Calculated properties

According to DFT-r2SCAN, the 197Au Mössbauer spectrum of Fe2AuAl3 [P4/mmm] has a gold quadrupole splitting Δ of -0.83 mm/s, an electric field gradient Vzz at Au of -7.85 ×10²¹ V/m² and a quadrupole asymmetry parameter for gold of 0.00.
According to DFT-r2SCAN, the 197Au Mössbauer spectrum of SrAuIn6 [P4/mmm] has a gold quadrupole splitting Δ of 0.44 mm/s, an electric field gradient Vzz at Au of 4.13 ×10²¹ V/m² and a quadrupole asymmetry parameter for gold of 0.00.
At the DFT-r2SCAN level, the 193Ir Mössbauer spectrum of La3Ir2In3 [P-62m] shows an iridium quadrupole splitting Δ of 4.34 mm/s, an electric field gradient Vzz at Ir of 28.2 ×10²¹ V/m² and a quadrupole asymmetry parameter for iridium of 0.00.
At the DFT-r2SCAN level, the 197Au Mössbauer spectrum of La2AuZn7 [P-4m2] shows a gold quadrupole splitting Δ of 0.21 mm/s.
At the DFT-r2SCAN level, the 193Ir Mössbauer spectrum of HfNiIrZn [I-4m2] shows an iridium quadrupole splitting Δ of 0.47 mm/s, an electric field gradient Vzz at Ir of 3.05 ×10²¹ V/m² and a quadrupole asymmetry parameter for iridium of 0.00.
At the DFT-r2SCAN level, the 193Ir Mössbauer spectrum of YMg2Ir [Cmcm] shows an iridium quadrupole splitting Δ of 2.56 mm/s, an electric field gradient Vzz at Ir of 15.0 ×10²¹ V/m² and a quadrupole asymmetry parameter for iridium of 0.82.
According to DFT-r2SCAN, the 193Ir Mössbauer spectrum of NiIr4 [I4/m] has an iridium quadrupole splitting Δ of -0.78 mm/s, an electric field gradient Vzz at Ir of -4.42 ×10²¹ V/m² and a quadrupole asymmetry parameter for iridium of 0.95.
At the DFT-r2SCAN level, the 193Ir Mössbauer spectrum of Ca4IrGa [C2/c] shows an iridium quadrupole splitting Δ of -5.85 mm/s, an electric field gradient Vzz at Ir of -37.9 ×10²¹ V/m² and a quadrupole asymmetry parameter for iridium of 0.00.
At the DFT-r2SCAN level, the 193Ir Mössbauer spectrum of RhIrAl2 [P4/mmm] shows an iridium quadrupole splitting Δ of 0.45 mm/s, an electric field gradient Vzz at Ir of 2.90 ×10²¹ V/m² and a quadrupole asymmetry parameter for iridium of 0.00.
According to DFT-r2SCAN, the 193Ir Mössbauer spectrum of CaRuIrP2 [I-4m2] has an iridium quadrupole splitting Δ of 0.11 mm/s, an electric field gradient Vzz at Ir of 0.69 ×10²¹ V/m² and a quadrupole asymmetry parameter for iridium of 0.00.
At the DFT-r2SCAN level, the 197Au Mössbauer spectrum of AuU(PO4)2 [C2/m] shows a gold quadrupole splitting Δ of -3.52 mm/s, an electric field gradient Vzz at Au of -32.9 ×10²¹ V/m² and a quadrupole asymmetry parameter for gold of 0.22.
According to DFT-r2SCAN, the 197Au Mössbauer spectrum of Sc3CuAu2Zn3 [P-62m] has a gold quadrupole splitting Δ of 2.12 mm/s, an electric field gradient Vzz at Au of 20.0 ×10²¹ V/m² and a quadrupole asymmetry parameter for gold of 0.00.
According to DFT-r2SCAN, the 197Au Mössbauer spectrum of VMoAu [C2/m] has a gold quadrupole splitting Δ of -1.38 mm/s, an electric field gradient Vzz at Au of -11.6 ×10²¹ V/m² and a quadrupole asymmetry parameter for gold of 0.87.
At the DFT-r2SCAN level, the 197Au Mössbauer spectrum of FePdAu [I4mm] shows a gold quadrupole splitting Δ of 0.37 mm/s, an electric field gradient Vzz at Au of 3.46 ×10²¹ V/m² and a quadrupole asymmetry parameter for gold of 0.00.
At the DFT-r2SCAN level, the 197Au Mössbauer spectrum of BaAg2Au [R3m] shows a gold quadrupole splitting Δ of 2.41 mm/s, an electric field gradient Vzz at Au of 22.7 ×10²¹ V/m² and a quadrupole asymmetry parameter for gold of 0.00.
According to DFT-r2SCAN, the 193Ir Mössbauer spectrum of La2IrPd3Sn4 [P-4m2] has an iridium quadrupole splitting Δ of -1.48 mm/s, an electric field gradient Vzz at Ir of -9.61 ×10²¹ V/m² and a quadrupole asymmetry parameter for iridium of 0.00.
At the DFT-r2SCAN level, the 193Ir Mössbauer spectrum of LaScIr2Al [I-4m2] shows an iridium quadrupole splitting Δ of 4.47 mm/s, an electric field gradient Vzz at Ir of 25.1 ×10²¹ V/m² and a quadrupole asymmetry parameter for iridium of 0.99.
At the DFT-r2SCAN level, the 193Ir Mössbauer spectrum of CaIr3B2 [P6/mmm] shows an iridium quadrupole splitting Δ of 1.11 mm/s, an electric field gradient Vzz at Ir of 7.02 ×10²¹ V/m² and a quadrupole asymmetry parameter for iridium of 0.39.
According to DFT-r2SCAN, the 197Au Mössbauer spectrum of CaNiAu [Imma] has a gold quadrupole splitting Δ of -3.16 mm/s, an electric field gradient Vzz at Au of -29.7 ×10²¹ V/m² and a quadrupole asymmetry parameter for gold of 0.00.
At the DFT-r2SCAN level, the 193Ir Mössbauer spectrum of Sc4IrGa3 [Pmm2] shows an iridium quadrupole splitting Δ of 3.27 mm/s, an electric field gradient Vzz at Ir of 20.9 ×10²¹ V/m² and a quadrupole asymmetry parameter for iridium of 0.26.
At the DFT-r2SCAN level, the 193Ir Mössbauer spectrum of Ba3MgIr2O9 [P63/mmc] shows an iridium quadrupole splitting Δ of 3.12 mm/s, an electric field gradient Vzz at Ir of 20.2 ×10²¹ V/m² and a quadrupole asymmetry parameter for iridium of 0.04.
According to DFT-r2SCAN, the 193Ir Mössbauer spectrum of Y2IrPdIn4 [Amm2] has an iridium quadrupole splitting Δ of 1.52 mm/s, an electric field gradient Vzz at Ir of 8.58 ×10²¹ V/m² and a quadrupole asymmetry parameter for iridium of 0.97.
According to DFT-r2SCAN, the 197Au Mössbauer spectrum of Sr3Au2Al7 [R-3m] has a gold quadrupole splitting Δ of -1.88 mm/s, an electric field gradient Vzz at Au of -17.7 ×10²¹ V/m² and a quadrupole asymmetry parameter for gold of 0.00.
According to DFT-r2SCAN, the 193Ir Mössbauer spectrum of Hf2NbIr [P4/mmm] has an iridium quadrupole splitting Δ of -3.13 mm/s, an electric field gradient Vzz at Ir of -20.3 ×10²¹ V/m² and a quadrupole asymmetry parameter for iridium of 0.00.
At the DFT-r2SCAN level, the 193Ir Mössbauer spectrum of SrIrInSn [R3m] shows an iridium quadrupole splitting Δ of 2.83 mm/s, an electric field gradient Vzz at Ir of 18.3 ×10²¹ V/m² and a quadrupole asymmetry parameter for iridium of 0.00.
According to DFT-r2SCAN, the 197Au Mössbauer spectrum of LaAuO2 [P63/mmc] has a gold quadrupole splitting Δ of -4.68 mm/s, an electric field gradient Vzz at Au of -44.2 ×10²¹ V/m² and a quadrupole asymmetry parameter for gold of 0.00.
According to DFT-r2SCAN, the 197Au Mössbauer spectrum of BaAuSn2Ge [I4mm] has a gold quadrupole splitting Δ of -0.60 mm/s, an electric field gradient Vzz at Au of -5.70 ×10²¹ V/m² and a quadrupole asymmetry parameter for gold of 0.00.
According to DFT-r2SCAN, the 197Au Mössbauer spectrum of BaAuSF [Cmme] has a gold quadrupole splitting Δ of -4.86 mm/s, an electric field gradient Vzz at Au of -42.8 ×10²¹ V/m² and a quadrupole asymmetry parameter for gold of 0.66.
At the DFT-r2SCAN level, the 197Au Mössbauer spectrum of La2AuO2 [I4/mmm] shows a gold quadrupole splitting Δ of 3.56 mm/s, an electric field gradient Vzz at Au of 33.5 ×10²¹ V/m² and a quadrupole asymmetry parameter for gold of 0.00.
At the DFT-r2SCAN level, the 197Au Mössbauer spectrum of Ag4Au4Bi [I4/mmm] shows a gold quadrupole splitting Δ of -0.28 mm/s, an electric field gradient Vzz at Au of -2.63 ×10²¹ V/m² and a quadrupole asymmetry parameter for gold of 0.14.
At the r²SCAN+rVV10 level, the 197Au Mössbauer spectrum of RhAuSb6 [C2/m] shows a gold quadrupole splitting Δ of 0.23 mm/s, an electric field gradient Vzz at Au of 2.10 ×10²¹ V/m² and a quadrupole asymmetry parameter for gold of 0.46.
According to DFT-r2SCAN, the 197Au Mössbauer spectrum of V2RhAu [P4/mmm] has a gold quadrupole splitting Δ of 0.06 mm/s, an electric field gradient Vzz at Au of 0.55 ×10²¹ V/m² and a quadrupole asymmetry parameter for gold of 0.00.